the reaction Ti(CH3CH(CH3)O)2* → TiO(CH3CH(CH3)O)* + CH3CHCH3* on N/Ti-terminated TiN(100) was studied in rev-vdW-DF2 (remark: this method puts whole depositions too far uphill), where its Δ_rE for separately adsorbed species equals -0.23 eV. Within rev-vdW-DF2, the reaction Ni(CH2CHCH2)(Cp)* + H* → Ni(CH2CHCH2)* + CpH* on Al-terminated NiAl(100) (remark: this method puts whole depositions too far uphill) is found to have a Δ_rE for separately adsorbed species of -1.14 eV. Within ωB97M-V//r2SCAN+rVV10, the etch step SF4(g) → F (on 1 Si) + SF3 (on 1 C) (SF4 breaking its S-F bond) on bare 4H-SiC (11-20) slab (lateral cell area of 1.07 nm²) (remark: not checked against measurements) is found to have a reaction energy relative to the separated reactants of -2.76 eV. the reaction Mo((CH3)3CN)2(N(CH3)2)2* → Mo(CH3C(CH2)(CH3)N)((CH3)3CN)(N(CH3)2)2* + H* on Si-terminated Mo5Si3(110) was studied in RPBE//rev-vdW-DF2 (remark: this method puts whole depositions too far uphill), where its Δ_rE for separately adsorbed species equals 1.19 eV. the reaction NH2* + O* → NH* + OH* on Al-terminated D023-ZrAl3(110) was studied in r2SCAN+rVV10//rev-vdW-DF2 (remark: not checked against measurements), where its Δ_rE for separately adsorbed species equals 0.67 eV. The etch step *Ru + *OH + HBr(g) → *Ru-Br + H2O(g) (HBr turning OH into H2O; once the site has reacted with 1 HBr) on RuO2 (110) surface, no adsorbates (lateral cell area of 1.18 nm²) was studied in rev-vdW-DF2//r2SCAN+rVV10 (remark: not checked against measurements; its electronic state is in doubt; r2SCAN+rVV10's magnetism here may be an artefact), where its reaction energy at infinite separation of both reactants and products equals 0.53 eV, its energy of the separated products relative to the separated reactants, at the most favourable site found equals -0.37 eV and its energy of the adsorbed products relative to the separated reactants, before desorption equals -1.62 eV. The ligand transfer O* + BF3 → O-BF2* + F*, which hands F to a top Al atom (originally bonded to 3 O) on bare α-Al2O3(0001) (1.37 nm² cell) was studied in r2SCAN+rVV10 (remark: not checked against measurements; other bonds change too), where its reaction energy relative to the separated reactants equals -2.55 eV. Within rev-vdW-DF2//r2SCAN+rVV10, the etch step (*O)3SiF + HF(g) + H2O(g) → (*O)2SiF2 + *OH + H2O(g) (HF breaking the Si-O back bond, with H2O as the proton's relay) on α-cristobalite SiO2(101) with 4.9 NH2 per 100 Å² (periodic slab with a lateral area of 1.63 nm²) (remark: not checked against measurements; the surface is metastable, as it has a lower form) is found to have an energy of reaction for infinitely separated reactants and products of 0.11 eV, a ΔE on going from isolated reactants to isolated products at the preferred site among those tested of -0.42 eV and a reaction energy ΔE_r (free reactants to adsorbed products, desorption excluded) of -0.31 eV. Within rev-vdW-DF2, CH3OH* dissociation to CH3O* + H* on CH2CHCHCH2/Mo(110) with 1.8 CH2CHCHCH2 species/nm² (simulation cell of 1.12 nm² in the surface plane) (remark: not checked against measurements; the layer has a lower arrangement that the search missed) is found to have a Δ_rE for separately adsorbed species of -1.67 eV. Within RPBE//rev-vdW-DF2, the reaction (EtCp)* + O* → cyclo[C(CHCH3)CHCHCHCH]* + OH* on Rh(100) (remark: not checked against measurements) is found to have a Δ_rE for separately adsorbed species of -0.32 eV. the loss of one H atom from adsorbed CH3N to the Al/Ru-terminated RuAl(110) surface, leaving CH2N* and H* was studied in r2SCAN+rVV10//rev-vdW-DF2 (remark: not checked against measurements; the slab's lower magnetic state isn't used), where its Δ_rE for separately adsorbed species equals -0.32 eV. The etch step HF(g) → F (on 1 Zr) + H (on 1 O), with the surface's Zr-O formed, and Zr-O parted (HF splitting its H-F bond, starting over Zr and O) on bare monoclinic ZrO2(001) (1.07 nm² cell) was studied in rev-vdW-DF2//r2SCAN+rVV10 (remark: not checked against measurements; the surface is metastable, as it has a lower form), where its product energy relative to the separated reactants equals -2.73 eV. the bond scission of adsorbed CH3N that gives CH3* and N* on platinum (111) was studied in RPBE//rev-vdW-DF2 (remark: not checked against measurements), where its Δ_rE for separately adsorbed species equals 0.40 eV. Within optB88-vdW//rev-vdW-DF2, the reaction Hf(CH3O)(MeCp)2(NH3)* → Hf(CH3OH)(MeCp)2(NH2)* on Hf/N-terminated HfN(100) (remark: this method puts whole depositions too far uphill) is found to have a Δ_rE for separately adsorbed species of 0.49 eV. The reaction Ta-N + HCl → Ta-Cl + H-N of one molecule with one Ta-N bond in Ta3N5 (amorphous) (attack on the Ta of an TaN5 unit at one 1.89 Å bond chosen for a low saddle point, leaving N shared by 3 Ta at 93° and 172° to that bond) was studied in PBE0-D3(BJ) on r2SCAN+rVV10 geometries (remark: the same calculation in r2SCAN+rVV10 missed its lab check on reaction energies; a learned potential made the glass; other bonds change too; the search is unsure in glasses with a metal; the molecule splits at another bond first; the attacked bond doesn't fully break), where its energy change on reaction, starting from the free gas and the gas-free glass (negative when favoured) equals -0.08 eV. the elementary step Si2H6* → H* + SiH3SiH2* on an Si-terminated MnP-type RhSi(011) slab (lattice setting b < a < c) carrying 12.6 preadsorbed Si per nm² (simulation cell of 1.58 nm² in the surface plane) was studied in RPBE//rev-vdW-DF2 (remark: not checked against measurements; the search may have missed a lower arrangement of the layer), where its Δ_rE for separately adsorbed species equals -0.78 eV. Within RPBE//rev-vdW-DF2, the splitting of adsorbed SiH3OCH3 into adsorbed SiH2OCH3 and one hydrogen adatom on the silicon-terminated (210) face of HfSi (axis lengths b < c < a) (remark: not checked against measurements) is found to have a Δ_rE for separately adsorbed species of 0.04 eV. the reaction HI* → H* + I* on Ru(0001) precovered with 0.6 cymene per nm² (1.59 nm² cell, cymene: p-cymene) was studied in RPBE//rev-vdW-DF2 (remark: not checked against measurements; an adsorbed state may be short-lived), where its Δ_rE for separately adsorbed species equals -2.15 eV. Within rev-vdW-DF2, CH3* → CH2* + H* on the Mo/Si-terminated (110) surface of tetragonal MoSi2 (remark: not checked against measurements) is found to have a Δ_rE for separately adsorbed species of -0.06 eV. Within optB88-vdW//rev-vdW-DF2, the reaction Ni(tmeda)* → Ni(CH3N(CH3)CH2CHN(CH3)CH3)* + H* on Ni/Si-terminated NiSi(010) (axes b < a < c) (tmeda: tetramethylethylenediamine) (remark: this method puts whole depositions too far uphill) is found to have a Δ_rE for separately adsorbed species of -0.46 eV. Within RPBE//rev-vdW-DF2, the surface reaction SiH3CH3(a) → SiH2CH3(a) + H(a) on the Si termination of CoSi2(111) in the presence of 16.1 preadsorbed Si atoms per nm² (simulation cell of 1.12 nm² in the surface plane) (remark: not checked against measurements) is found to have a Δ_rE for separately adsorbed species of -0.77 eV. Within optB88-vdW//rev-vdW-DF2, the reaction cyclo[C(CH2CH)CHCHCHCH]* + O* → cyclo[C(CH2C)CHCHCHCH]* + OH* on Ir(100) (remark: not checked against measurements) is found to have a Δ_rE for separately adsorbed species of -0.14 eV. The etch step (*Ge)2GeI2 → the surface without it + GeI2(g) (GeI2 leaving; once the site has reacted with 1 HI) on Ge(111) with one H on each top Ge atom (lateral cell area of 1.25 nm²) was studied in RPBE//r2SCAN+rVV10 (remark: r2SCAN+rVV10 missed its lab check on desorption), where its reaction energy including product desorption equals 0.32 eV. the reaction SiN(CH3)2* → N(CH3)2* + Si* on Si/Ti-terminated Ti5Si3(0001) was studied in optB88-vdW//rev-vdW-DF2 (remark: not checked against measurements; the program warned about an electronic state), where its Δ_rE for separately adsorbed species equals -0.24 eV. SiH2Cl2* dissociation into SiHCl2* and H* on Si-terminated Mo3Si(110) with 5.9 preadsorbed I atoms per nm² (simulation cell of 1.35 nm² in the surface plane) was studied in rev-vdW-DF2 (remark: not checked against measurements; an adsorbed state may be short-lived), where its Δ_rE for separately adsorbed species equals 0.88 eV. Within rev-vdW-DF2, CNH2* → CNH* + H* on Al/Cu-terminated η2-CuAl(001) (axes b < c < a) (remark: not checked against measurements) is found to have a Δ_rE for separately adsorbed species of 0.03 eV. The reaction Ti-O + NH3 → Ti-NH2 + H-O of one molecule with one Ti-O bond in SrTiO3 (amorphous) (for one 1.83 Å bond taken as typical, with O (coordinated to 2 Ti and 2 Sr, at 90°, 94° and 129° to the bond) displaced from the attacked Ti (5-fold coordinated by O)) was studied in rev-vdW-DF2 on r2SCAN+rVV10 geometries (remark: the same calculation in r2SCAN+rVV10 missed its lab check on reaction energies; a learned potential made the glass; other bonds change too; the search is unsure in glasses with a metal; the attacked bond doesn't fully break), where its energy change on reaction, starting from the free gas and the gas-free glass (negative when favoured) equals 1.22 eV. Within r2SCAN on r2SCAN+rVV10 geometries, the reaction Si-Si + H2S → Si-SH + H-Si of one molecule with one Si-Si bond in Si40C44H60 model of a-SiC:H at 42 at% H (averaged over 3 representative bonds) (remark: the same calculation in r2SCAN+rVV10 missed its lab check on reaction energies; the glass is a bond-switching model; many such bonds gave no path) is found to have an energy change on reaction, starting from the free gas and the gas-free glass (negative when favoured) of 1.25 eV. AlH(CH3)2* dissociation to Al(CH3)2* and H* on the Al/Rh-terminated RhAl(110) surface with 15.8 preadsorbed Rh atoms per nm² (simulation cell of 1.01 nm² in the surface plane) was studied in r2SCAN+rVV10//rev-vdW-DF2 (remark: this method puts whole depositions too far uphill; a bond is so stretched that an adsorbate may be little more than its pieces; a pose with a barely broken bond is lower; an adsorbed state may be short-lived; it may split as it lands), where its Δ_rE for separately adsorbed species equals 0.14 eV. Within PBE0-D3(BJ) on r2SCAN+rVV10 geometries, the reaction Si-O + H2 → Si-H + H-O of one molecule with one Si-O bond in amorphous La2Si2O7 (at one 1.59 Å bond picked for a low transition state, with the attacked Si bonded to 4 O, and the leaving O to 1 Si and 2 La at angles of 94° and 114° to the bond) (remark: the same calculation in r2SCAN+rVV10 missed its lab check on reaction energies; a learned potential made the glass; other bonds change too; the search is unsure in glasses with a metal; the attacked bond doesn't fully break) is found to have an energy change on reaction, starting from the free gas and the gas-free glass (negative when favoured) of 0.77 eV. the reaction H2* → 2 H* on Si-terminated PtSi(011) (axes b < a < c) precovered with 15.8 Si per nm² (1.58 nm² cell) was studied in optB88-vdW//rev-vdW-DF2 (remark: not checked against measurements; the surface itself rearranges; the layer rearranges into a lower form than its reference; an adsorbed state may be short-lived; the search may have missed a lower arrangement of the layer), where its Δ_rE for separately adsorbed species equals -1.46 eV. Within HSE06-D3(BJ)//r2SCAN+rVV10, the reaction PH2* + H* → PH* + H2(g) (elimination from an adsorbed fragment; the group's H leaves with the other site's H, and its P atom bonds to that site) at two bonded surface atoms (Ga-PH2 and P-H) on otherwise clean GaP(110) (1.25 nm² cell) (remark: not checked against measurements; the surface rearranged as it relaxed) is found to have a reaction energy to the separated products of 1.26 eV, a reaction energy excluding product desorption of 1.20 eV and an E_des of the gas-phase product of 0.06 eV.